First-principles data

Sr5(PO4)3Cl (P63/m), at 300 K | r2SCAN meta-GGA | frequency below which heat is carried in 100 nm grains (50%) 45 cm-1 | frequency below which heat is carried in 100 nm grains (90%) 158 cm-1